Computed values

In experiments on ZnSe (F-43m) at ambient pressure, the shear modulus is 29.1 GPa and the Young's modulus is 70.97 GPa.
Q: What does GGA-PBEsol give for wurtzite zinc selenide (P6$_3$mc) (under an applied pressure of 4 GPa)?
A: The G$_{VRH}$ is 27.35 GPa, the Young's modulus (Voigt–Reuss–Hill average) is 73.86 GPa, the second-order elastic constant C$_{11}$ is 120.6 GPa, the second-order elastic constant C$_{12}$ is 67.84 GPa and the second-order elastic constant C$_{13}$ is 54.76 GPa.

Task: estimate the GGA-PBEsol result for BaTl$_2$As$_2$ (barium thallium arsenide) (R$\bar{3}$m).
Answer: G$_{VRH}$ 21.86 GPa, Young's modulus (Voigt–Reuss–Hill average) 55.42 GPa, second-order elastic constant C$_{11}$ 74.72 GPa, second-order elastic constant C$_{12}$ 18.37 GPa, second-order elastic constant C$_{13}$ 26.41 GPa and second-order elastic constant C$_{33}$ 65.73 GPa

Q: What does GGA-PBEsol give for As$_{10}$P$_2$Ru$_3$ (P$\bar{1}$)?
A: The G$_{VRH}$ is 78.29 GPa, the Young's modulus (Voigt–Reuss–Hill average) is 194.7 GPa, the maximum phonon frequency at Γ (simulation cell) is 388.0 1/cm, the alloy formation enthalpy from the P$\bar{1}$ parent compounds RuP$_4$ and RuAs$_4$ is 23.15 meV/atom, the Poisson's ratio (Hill) is 0.244 and the isotropic aggregate V$_P$ is 5.830 km/s.

Q: What does GGA-PBEsol give for the Na-Ba-Bi compound Na$_4$BaBi$_2$ (R$\bar{3}$m)?
A: The G$_{VRH}$ is 13.90 GPa, the Young's modulus (Voigt–Reuss–Hill average) is 34.33 GPa, the second-order elastic constant C$_{11}$ is 47.46 GPa, the second-order elastic constant C$_{12}$ is 12.49 GPa, the second-order elastic constant C$_{13}$ is 10.97 GPa and the second-order elastic constant C$_{33}$ is 33.62 GPa.

Task: estimate the PET-OMAD-S (machine-learned potential) result for GaAl5N4P2 (P3m1).
Answer: G$_{VRH}$ 65.98 GPa, Young's modulus (Voigt–Reuss–Hill average) 170.6 GPa, second-order elastic constant C$_{11}$ 218.5 GPa, second-order elastic constant C$_{12}$ 97.61 GPa, second-order elastic constant C$_{13}$ 84.44 GPa and second-order elastic constant C$_{33}$ 268.2 GPa

Q: What does GGA-PBEsol give for Ca1 F6 Si1 (R-3)?
A: The G$_{VRH}$ is 17.44 GPa, the Young's modulus (Voigt–Reuss–Hill average) is 33.14 GPa, the second-order elastic constant C$_{11}$ is 31.50 GPa, the second-order elastic constant C$_{12}$ is -15.30 GPa and the second-order elastic constant C$_{13}$ is 8.30 GPa.

Task: estimate the PET-OMAD-S (machine-learned potential) result for B2 AuY (Pm$\bar{3}$m).
Answer: G$_{VRH}$ 34.43 GPa, Young's modulus (Voigt–Reuss–Hill average) 91.50 GPa, second-order elastic constant C$_{11}$ 129.0 GPa, second-order elastic constant C$_{12}$ 69.13 GPa, second-order elastic constant C$_{44}$ 37.79 GPa and maximum phonon frequency at Γ (simulation cell) 158.9 1/cm

Task: estimate the SevenNet-l3i5 (machine-learned potential) result for the Sr-Rh-Zn compound SrRh$_2$Zn (R$\bar{3}$m).
Answer: G$_{VRH}$ 18.67 GPa, Young's modulus (Voigt–Reuss–Hill average) 51.11 GPa, second-order elastic constant C$_{11}$ 174.3 GPa, second-order elastic constant C$_{12}$ 107.5 GPa, second-order elastic constant C$_{13}$ 1.99 GPa and second-order elastic constant C$_{33}$ 90.42 GPa

Q: What does GGA-PBEsol give for AlAs$_2$Ga$_3$SeSn (Cm)?
A: The G$_{VRH}$ is 31.57 GPa, the Young's modulus (Voigt–Reuss–Hill average) is 80.02 GPa, the maximum phonon frequency at Γ (simulation cell) is 338.2 1/cm, the alloy formation enthalpy from the I$\bar{4}$2m parent compounds Ga$_4$SnAs$_2$Se and Al$_4$SnAs$_2$Se is 0.017 meV/atom, the Poisson's ratio (Hill) is 0.267 and the isotropic aggregate V$_P$ is 4.496 km/s.

Q: What does GGA-PBEsol give for YHfCu (P4/nmm)?
A: The G$_{VRH}$ is 34.80 GPa, the Young's modulus (Voigt–Reuss–Hill average) is 91.69 GPa, the second-order elastic constant C$_{11}$ is 122.5 GPa, the second-order elastic constant C$_{12}$ is 47.07 GPa, the second-order elastic constant C$_{13}$ is 69.40 GPa and the second-order elastic constant C$_{33}$ is 148.6 GPa.

Q: What does HSE06 give for ordered TiTe$_{0.75}$Se$_{0.25}$ (C2)?
A: The G$_{VRH}$ is 66.61 GPa, the Young's modulus (Voigt–Reuss–Hill average) is 166.1 GPa, the Poisson's ratio (Hill) is 0.246, the isotropic aggregate V$_P$ is 5.363 km/s, the polycrystalline transverse sound velocity is 3.111 km/s and the Debye temperature from elastic constants is 380.6 K.

Q: What does MACE-MPA-0 (machine-learned potential) give for the Hf-Nb-Ru-Cu compound HfNbRuCu (Pmmm)?
A: The G$_{VRH}$ is 28.00 GPa, the Young's modulus (Voigt–Reuss–Hill average) is 78.93 GPa, the Poisson's ratio (Hill) is 0.409, the isotropic aggregate V$_P$ is 4.048 km/s, the polycrystalline transverse sound velocity is 1.585 km/s and the Debye temperature from elastic constants is 211.2 K.